Relaxed structures from a DFT study of Li on Zn's site at the Zn core of the 30° Shockley partial in ZnS (F-43m)

They can include metastable forms and reference structures, such as a clean host or a free molecule. Learned potentials proposed many of the starting structures, and made any amorphous part.

The defect in the dipole's cell (LiS288Zn287, charge -1), relaxed in r2SCAN:
576
Lattice="20.4859 -18.6917 0.9476 19.2474 18.6917 -1.1336 0 0 15.2456" pbc="T T T"
Zn 12.67 9.679 -0.46
Zn 25.902 9.767 -0.524
S 12.697 12.025 -0.458
S 25.897 12.075 -0.486
S 21.555 5.834 -0.362
Zn 17.107 6.581 -0.363
Zn 23.734 6.638 -0.422
S 17.101 8.921 -0.398
S 23.714 8.957 -0.44
Zn 19.299 9.711 -0.392
S 19.316 12.045 -0.374
Zn 14.905 12.8 -0.384
Zn 21.518 12.846 -0.401
Zn 21.614 3.506 -0.279
S 21.555 15.175 -0.336
Zn 17.186 15.933 -0.293
S 24.025 -0.399 -0.078
Zn 19.61 0.386 -0.093
Zn 26.161 0.436 -0.121
Zn 12.993 0.329 -0.024
Zn 17.558 -2.727 0.089
Zn 24.197 -2.741 0.107
S 15.39 -3.517 0.166
S 28.756 -3.435 0.201
Zn 28.75 -5.814 0.284
S 13.265 -6.652 0.358
Zn 11.035 -2.73 0.39
Zn 31.029 -2.8 0.518
Zn 8.856 -5.835 0.556
S 8.84 -3.54 0.64
S 35.464 -3.548 0.644
Zn 4.518 -2.706 0.745
S 31.192 -0.402 0.826
S 37.777 -0.414 0.766
Zn 35.602 0.375 0.806
S 4.584 -0.373 0.851
Zn 2.422 0.41 0.917
Zn 9.138 0.31 0.961
S 35.751 2.709 0.992
Zn 4.836 3.518 1.095
Zn 31.47 3.601 1.123
S 9.327 2.676 1.22
S 31.445 5.899 1.191
Zn 29.266 0.618 1.319
Zn 7.126 6.598 1.251
S 29.254 2.87 1.354
S 11.562 5.761 1.412
Zn 27.02 6.693 1.363
S 27.011 8.995 1.373
Zn 24.812 12.871 1.431
Zn 11.575 3.375 1.462
S 18.242 5.821 1.549
S 24.852 5.859 1.483
Zn 13.767 6.543 1.494
Zn 20.431 6.608 1.541
S 13.779 8.897 1.454
S 20.414 8.939 1.512
Zn 15.983 9.681 1.506
Zn 22.606 9.739 1.471
S 16.012 12.025 1.522
S 22.612 12.063 1.497
Zn 18.217 12.815 1.537
S 16.12 2.705 1.606
S 22.735 2.72 1.637
Zn 18.302 3.486 1.633
Zn 24.887 3.543 1.557
S 18.272 15.154 1.607
Zn 20.48 15.96 1.582
S 20.732 -0.398 1.828
S 27.324 -0.382 1.821
Zn 16.314 0.373 1.817
Zn 22.897 0.395 1.809
S 14.168 -0.412 1.886
S 23.086 -15.943 2.028
S 18.685 -3.506 2.003
S 25.358 -3.486 2.03
Zn 20.867 -2.73 1.981
Zn 18.709 -15.177 2.065
S 18.767 -12.843 2.132
S 25.378 -12.827 2.117
Zn 20.975 -12.053 2.102
S 20.99 -9.716 2.12
Zn 23.198 -8.941 2.123
S 16.556 -6.618 2.148
S 23.188 -6.598 2.086
Zn 18.744 -5.834 2.088
Zn 25.398 -5.841 2.118
Zn 27.576 -2.756 2.065
Zn 14.259 -2.729 2.068
Zn 14.411 -12.043 2.216
S 27.625 -9.733 2.188
Zn 16.586 -8.938 2.168
S 29.852 -6.606 2.22
S 14.392 -9.733 2.253
Zn 29.842 -8.974 2.275
Zn 12.159 -5.868 2.271
S 12.124 -3.582 2.259
Zn 9.97 -8.931 2.396
S 9.954 -6.63 2.445
Zn 32.083 -5.883 2.383
S 32.117 -3.524 2.464
Zn 34.354 -2.781 2.54
S 5.582 -3.505 2.637
Zn 7.796 -2.692 2.567
S 7.836 -0.386 2.748
S 34.487 -0.427 2.708
Zn 32.353 0.418 2.742
Zn 38.879 0.39 2.678
S 1.32 -0.392 2.816
Zn 5.707 0.409 2.762
Zn 34.697 3.517 2.906
S 5.932 2.748 3.001
S 32.483 2.734 3.013
Zn 8.203 3.439 3.11
Zn 30.348 6.679 3.11
S 8.222 5.809 3.165
S 10.456 8.918 3.25
Zn 28.12 3.635 3.27
S 28.141 5.924 3.255
Zn 10.448 6.548 3.301
Zn 25.901 9.768 3.289
S 25.896 12.076 3.326
S 12.765 2.666 3.41
S 14.912 5.798 3.411
S 21.553 5.835 3.45
Zn 17.108 6.578 3.449
Zn 23.732 6.639 3.391
S 17.103 8.918 3.415
S 23.713 8.958 3.373
Zn 12.67 9.676 3.35
Zn 19.3 9.709 3.42
S 12.695 12.03 3.35
S 19.319 12.043 3.439
Zn 14.91 12.796 3.426
Zn 21.519 12.845 3.411
S 26.006 2.746 3.468
Zn 14.954 3.451 3.491
Zn 21.612 3.508 3.534
S 21.559 15.174 3.477
Zn 17.18 15.932 3.516
S 19.44 2.715 3.553
S 10.934 -0.541 3.699
S 17.445 -0.401 3.738
S 24.023 -0.401 3.731
Zn 19.608 0.387 3.718
Zn 26.156 0.436 3.699
Zn 12.993 0.328 3.788
Zn 21.999 -15.168 3.938
S 22.005 -3.5 3.897
Zn 17.555 -2.727 3.899
Zn 24.202 -2.742 3.916
S 19.783 -15.964 3.964
S 22.065 -12.828 4.005
Zn 17.683 -12.055 4.044
Zn 24.284 -12.054 4.022
S 24.306 -9.708 4.033
Zn 19.884 -8.942 4.026
S 19.863 -6.61 3.995
S 26.527 -6.591 4.039
Zn 22.061 -5.838 3.985
S 15.388 -3.518 3.977
S 28.748 -3.442 4.021
S 15.48 -12.852 4.112
S 17.684 -9.728 4.068
Zn 26.525 -8.951 4.086
Zn 15.439 -5.834 4.055
Zn 28.745 -5.828 4.111
Zn 13.288 -8.956 4.167
S 13.264 -6.653 4.169
Zn 11.035 -2.731 4.201
S 11.078 -9.711 4.288
Zn 8.855 -5.835 4.367
S 35.447 -3.549 4.447
Zn 30.993 -2.784 4.356
S 8.84 -3.54 4.452
Zn 4.52 -2.706 4.557
S 31.183 -0.402 4.635
S 37.773 -0.415 4.576
Zn 35.601 0.375 4.626
S 4.585 -0.373 4.663
Zn 2.424 0.41 4.73
Zn 9.137 0.309 4.773
S 35.747 2.708 4.803
Zn 4.837 3.517 4.906
Zn 31.469 3.596 4.934
S 9.327 2.675 5.031
S 31.445 5.894 5
Zn 29.256 0.62 5.137
Zn 7.125 6.595 5.063
S 29.252 2.868 5.166
S 11.562 5.759 5.224
Zn 27.021 6.687 5.172
S 27.011 8.991 5.183
Zn 24.811 12.872 5.243
Zn 11.575 3.373 5.273
S 24.852 5.857 5.293
Zn 13.767 6.541 5.304
S 13.78 8.895 5.262
S 20.413 8.938 5.325
Zn 15.983 9.681 5.317
Zn 22.605 9.739 5.284
S 16.012 12.024 5.331
S 22.612 12.063 5.31
Zn 18.217 12.815 5.348
S 16.12 2.705 5.419
S 22.735 2.719 5.447
Zn 18.301 3.486 5.446
Zn 24.887 3.541 5.37
S 18.242 5.821 5.363
Zn 20.43 6.608 5.354
S 18.269 15.153 5.413
Zn 20.478 15.959 5.391
S 20.73 -0.399 5.637
S 27.318 -0.387 5.633
Zn 16.314 0.372 5.629
Zn 22.894 0.394 5.62
S 14.169 -0.413 5.698
S 23.086 -15.944 5.84
S 18.682 -3.508 5.811
S 25.354 -3.488 5.84
Zn 20.863 -2.731 5.787
Zn 18.707 -15.178 5.876
S 18.764 -12.845 5.943
S 25.377 -12.828 5.929
Zn 20.973 -12.054 5.914
S 20.988 -9.717 5.931
Zn 23.196 -8.943 5.936
S 23.186 -6.6 5.898
Zn 18.742 -5.835 5.898
Zn 25.395 -5.843 5.936
Zn 27.572 -2.762 5.899
Zn 14.259 -2.73 5.88
Zn 14.41 -12.045 6.029
S 27.624 -9.735 6.001
Zn 16.584 -8.94 5.979
S 16.554 -6.62 5.958
S 29.851 -6.611 6.037
S 14.391 -9.735 6.064
Zn 29.842 -8.979 6.092
Zn 12.158 -5.869 6.082
S 12.124 -3.583 6.071
Zn 9.969 -8.932 6.208
Zn 32.081 -5.886 6.202
S 9.953 -6.631 6.256
S 32.111 -3.528 6.255
S 5.583 -3.505 6.45
Zn 34.348 -2.784 6.359
Zn 7.797 -2.692 6.379
S 34.482 -0.429 6.52
Zn 38.877 0.389 6.491
S 1.318 -0.392 6.627
S 7.837 -0.387 6.56
Zn 5.707 0.408 6.574
Zn 32.346 0.414 6.578
Zn 34.694 3.515 6.721
S 5.932 2.747 6.813
S 32.48 2.732 6.824
Zn 8.203 3.437 6.922
Zn 30.348 6.677 6.921
S 8.221 5.806 6.976
Zn 28.119 3.631 7.088
S 28.14 5.921 7.066
Zn 10.448 6.546 7.113
S 10.455 8.913 7.062
Zn 25.901 9.767 7.098
S 25.897 12.075 7.137
S 12.765 2.666 7.222
S 14.911 5.8 7.224
Zn 23.732 6.638 7.202
S 17.1 8.92 7.227
S 23.713 8.957 7.184
Zn 12.669 9.673 7.16
Zn 19.298 9.71 7.232
S 12.697 12.018 7.155
Zn 14.904 12.799 7.236
Zn 21.517 12.845 7.223
S 26.005 2.743 7.279
Zn 14.953 3.452 7.303
Zn 21.613 3.506 7.346
S 21.554 5.833 7.261
Zn 17.107 6.58 7.261
S 19.316 12.044 7.251
S 21.555 15.175 7.288
Zn 17.178 15.931 7.325
S 19.441 2.714 7.364
S 10.934 -0.541 7.511
S 17.446 -0.402 7.55
S 24.018 -0.402 7.539
Zn 19.609 0.385 7.531
Zn 26.154 0.433 7.519
Zn 12.993 0.328 7.6
Zn 21.998 -15.169 7.75
S 21.991 -3.504 7.703
Zn 17.557 -2.728 7.711
Zn 24.184 -2.744 7.721
S 19.782 -15.965 7.775
S 22.064 -12.83 7.816
Zn 24.283 -12.056 7.834
S 24.304 -9.71 7.845
Zn 19.881 -8.945 7.838
S 19.859 -6.613 7.806
Zn 22.056 -5.842 7.796
S 15.389 -3.518 7.789
S 28.747 -3.443 7.833
S 15.478 -12.854 7.924
Zn 17.681 -12.057 7.856
S 17.681 -9.73 7.879
Zn 26.524 -8.951 7.9
S 26.525 -6.594 7.852
Zn 15.439 -5.834 7.867
Zn 28.746 -5.824 7.933
Zn 13.287 -8.957 7.979
S 13.264 -6.654 7.98
Zn 11.036 -2.731 8.013
S 11.078 -9.712 8.099
Zn 8.856 -5.836 8.179
Zn 31.013 -2.814 8.195
S 8.841 -3.541 8.264
S 35.453 -3.549 8.253
Zn 4.518 -2.706 8.368
S 37.77 -0.415 8.387
Zn 35.594 0.369 8.447
S 4.584 -0.374 8.474
S 31.185 -0.411 8.453
Zn 2.422 0.409 8.541
Zn 9.138 0.309 8.585
S 35.747 2.706 8.615
Zn 4.836 3.515 8.718
Zn 31.466 3.595 8.749
S 9.327 2.675 8.843
S 31.443 5.894 8.811
Zn 7.124 6.593 8.874
Zn 29.256 0.604 8.951
S 29.252 2.859 8.979
S 11.562 5.759 9.037
Zn 27.02 6.69 8.981
S 27.011 8.992 8.993
Zn 11.575 3.374 9.085
S 24.852 5.856 9.104
Zn 13.765 6.546 9.118
S 13.776 8.9 9.077
S 20.413 8.938 9.136
Zn 15.979 9.686 9.129
Zn 22.605 9.739 9.095
S 16.006 12.029 9.144
S 22.611 12.063 9.121
Zn 24.811 12.871 9.054
S 16.12 2.705 9.23
Zn 24.888 3.54 9.182
S 18.242 5.821 9.174
Zn 20.431 6.608 9.165
Zn 18.211 12.817 9.16
S 18.266 15.155 9.225
Zn 20.474 15.959 9.204
S 22.736 2.717 9.259
Zn 18.302 3.486 9.257
S 27.312 -0.398 9.437
Zn 16.314 0.372 9.441
Zn 22.899 0.39 9.435
S 14.169 -0.413 9.509
S 20.733 -0.4 9.45
S 18.684 -3.508 9.624
S 25.318 -3.497 9.637
Zn 20.867 -2.733 9.603
S 23.085 -15.945 9.651
Zn 18.705 -15.18 9.688
S 25.376 -12.831 9.74
Zn 20.971 -12.057 9.725
S 20.985 -9.721 9.742
Zn 23.193 -8.948 9.747
S 23.177 -6.606 9.708
Zn 18.743 -5.836 9.71
Zn 25.387 -5.848 9.748
Zn 27.54 -2.793 9.717
Zn 14.26 -2.73 9.691
S 18.763 -12.846 9.754
Zn 14.409 -12.046 9.841
S 27.623 -9.74 9.812
Zn 16.584 -8.94 9.791
S 16.554 -6.62 9.77
S 29.852 -6.617 9.848
S 14.391 -9.736 9.875
Zn 29.84 -8.972 9.902
Zn 12.159 -5.869 9.894
S 12.125 -3.583 9.882
Zn 9.97 -8.932 10.019
Zn 32.083 -5.854 10.002
S 9.954 -6.632 10.067
S 32.117 -3.547 10.059
Zn 34.304 -2.801 10.158
Zn 7.796 -2.692 10.19
S 5.582 -3.505 10.26
S 34.474 -0.434 10.331
Zn 38.875 0.387 10.301
S 1.317 -0.392 10.438
S 7.836 -0.387 10.371
Zn 5.706 0.408 10.385
Zn 32.335 0.417 10.418
Zn 34.696 3.519 10.531
S 5.932 2.747 10.624
S 32.486 2.746 10.633
Zn 8.203 3.438 10.734
Zn 30.349 6.677 10.733
S 8.222 5.808 10.788
Zn 28.119 3.638 10.894
S 28.14 5.928 10.874
Zn 10.448 6.551 10.924
S 10.456 8.917 10.873
Zn 25.902 9.766 10.91
S 25.897 12.075 10.949
S 12.766 2.667 11.034
S 14.911 5.8 11.034
Zn 23.734 6.637 11.013
S 17.1 8.921 11.038
S 23.714 8.957 10.995
Zn 12.667 9.69 10.974
Zn 19.298 9.711 11.043
S 12.689 12.034 10.975
Zn 14.896 12.809 11.049
Zn 21.516 12.845 11.033
S 26.006 2.742 11.089
Zn 14.953 3.453 11.114
S 21.555 5.833 11.072
Zn 17.107 6.581 11.072
S 19.315 12.045 11.062
S 21.556 15.175 11.099
Zn 17.167 15.931 11.136
S 19.442 2.714 11.175
Zn 21.615 3.505 11.157
S 10.934 -0.541 11.322
Zn 19.61 0.385 11.343
Zn 26.167 0.43 11.325
S 17.447 -0.401 11.361
S 24.027 -0.403 11.355
Zn 12.993 0.329 11.411
S 21.998 -3.502 11.521
Zn 17.558 -2.728 11.523
Zn 24.198 -2.747 11.541
S 19.781 -15.966 11.586
Zn 21.997 -15.171 11.561
S 22.062 -12.832 11.628
Zn 24.281 -12.06 11.645
Zn 19.883 -8.943 11.649
S 19.86 -6.612 11.618
Zn 22.058 -5.84 11.608
S 15.39 -3.518 11.601
S 28.681 -3.462 11.608
S 15.481 -12.849 11.736
Zn 17.683 -12.055 11.667
S 17.683 -9.727 11.691
S 24.299 -9.716 11.656
Zn 26.518 -8.957 11.708
S 26.512 -6.609 11.66
Zn 15.44 -5.833 11.679
Zn 28.725 -5.792 11.722
Zn 13.288 -8.956 11.79
S 13.265 -6.653 11.792
Zn 11.036 -2.731 11.824
S 11.079 -9.711 11.91
Zn 8.856 -5.836 11.99
Li 30.961 -2.77 11.982
S 8.84 -3.54 12.075
S 35.442 -3.541 12.066
Zn 4.518 -2.706 12.179
S 37.771 -0.415 12.198
Zn 35.592 0.365 12.246
S 4.584 -0.373 12.286
S 31.189 -0.362 12.289
Zn 9.138 0.309 12.396
Zn 2.422 0.41 12.352
S 35.747 2.705 12.425
Zn 4.836 3.517 12.529
Zn 31.469 3.597 12.558
S 31.447 5.9 12.624
S 9.327 2.675 12.654
Zn 7.126 6.598 12.686
Zn 29.274 0.645 12.764
S 29.245 2.899 12.793
S 11.562 5.76 12.847
Zn 27.023 6.689 12.793
S 27.012 8.993 12.805
Zn 11.575 3.375 12.896
S 24.854 5.857 12.915
Zn 13.766 6.546 12.928
S 13.777 8.9 12.887
S 20.413 8.939 12.947
Zn 15.979 9.687 12.94
Zn 22.606 9.739 12.906
S 22.611 12.063 12.931
Zn 24.811 12.871 12.865
S 16.121 2.705 13.041
Zn 24.89 3.54 12.99
S 18.242 5.821 12.984
Zn 20.431 6.608 12.975
S 16.007 12.03 12.954
Zn 18.212 12.818 12.971
S 18.266 15.156 13.035
Zn 20.475 15.96 13.014
S 22.737 2.718 13.071
Zn 18.302 3.486 13.067
Zn 22.9 0.391 13.243
S 14.169 -0.413 13.32
S 20.734 -0.399 13.262
S 27.331 -0.376 13.256
Zn 16.314 0.373 13.252
S 18.685 -3.507 13.437
Zn 20.868 -2.731 13.415
S 23.086 -15.944 13.463
Zn 18.704 -15.179 13.499
Zn 20.973 -12.055 13.537
S 23.183 -6.601 13.521
Zn 18.744 -5.834 13.522
Zn 25.394 -5.84 13.55
S 25.341 -3.487 13.47
Zn 27.57 -2.77 13.471
Zn 14.26 -2.729 13.502
S 18.765 -12.845 13.566
S 25.378 -12.828 13.551
S 20.987 -9.718 13.554
S 27.626 -9.734 13.623
Zn 16.586 -8.938 13.602
Zn 23.195 -8.943 13.558
S 16.556 -6.618 13.582
S 29.855 -6.6 13.647
Zn 14.411 -12.042 13.652
S 14.393 -9.732 13.687
Zn 29.842 -8.959 13.708
Zn 12.159 -5.868 13.705
S 12.125 -3.582 13.693
Zn 9.97 -8.932 13.83
Zn 32.085 -5.832 13.824
S 9.954 -6.631 13.879
S 32.148 -3.519 13.909
Zn 34.332 -2.794 13.992
Zn 7.796 -2.692 14.001
S 5.582 -3.505 14.072
S 34.487 -0.427 14.149
Zn 38.877 0.389 14.11
S 1.319 -0.392 14.25
S 7.836 -0.386 14.182
Zn 5.706 0.409 14.196
Zn 32.349 0.432 14.159
Zn 34.698 3.519 14.34
S 5.932 2.748 14.436
S 32.488 2.749 14.452
Zn 8.203 3.439 14.545
Zn 30.35 6.68 14.543
S 8.222 5.809 14.599
Zn 28.117 3.646 14.709
S 28.14 5.934 14.693
Zn 10.448 6.552 14.734
S 10.456 8.92 14.682
S 12.766 2.667 14.845
S 14.911 5.8 14.845
S 26.006 2.748 14.904
Zn 14.953 3.453 14.925
S 19.442 2.715 14.986
S 10.934 -0.54 15.133
S 17.447 -0.401 15.172
S 22.001 -3.5 15.335
S 19.783 -15.964 15.397
Zn 21.998 -15.168 15.372
S 22.066 -12.828 15.439
S 19.862 -6.61 15.43
Zn 22.06 -5.838 15.419
S 15.483 -12.848 15.547
Zn 17.685 -12.053 15.478
Zn 24.284 -12.054 15.455
S 17.685 -9.726 15.503
S 24.307 -9.707 15.467
Zn 19.885 -8.942 15.461
Zn 26.526 -8.946 15.517
S 26.53 -6.588 15.47
Zn 15.44 -5.833 15.49
Zn 13.289 -8.955 15.602
S 11.08 -9.709 15.723
